r2SCAN+rVV10 run on KHg2SnBr8 in P-1 finished: electron effective mass m* = 8.90 m₀
r2SCAN+U run on Ba2LuUO6 in Fm-3m finished: electron effective mass m* = 4.60 m₀
r2SCAN+U run on LaCrF6 in Fm-3m finished: electron effective mass m* = 30.00 m₀
r2SCAN+rVV10 run on (NH4)2InF5 in C2/c finished: electron effective mass m* = 0.60 m₀
r2SCAN+rVV10 run on GdOAt in P4/nmm finished: electron effective mass m* = 8.50 m₀
r2SCAN run on ZnZrF6 in R-3 finished: electron effective mass m* = 5.00 m₀
r2SCAN run on YBO3 in Cmcm finished: electron effective mass m* = 2.10 m₀
r2SCAN+U+rVV10 run on KMnTiCl6 in C2/c finished: electron effective mass m* = 18.00 m₀
r2SCAN run on Ca2(AsO4)Cl in Pbcm finished: electron effective mass m* = 0.52 m₀
r2SCAN+rVV10 run on C6H12Cl2MnN4O2 in P21/c finished: electron effective mass m* = 15.00 m₀
r2SCAN run on SrSc2F8 in C2/m finished: electron effective mass m* = 5.30 m₀
r2SCAN+U+rVV10 run on CoC8O4F4·4H2O in P-1 finished: electron effective mass m* = 7.00 m₀